Calculations on Mg3FeInN4 (#14) with r2SCAN yield a net magnetization of 0.00 μ_B/atom.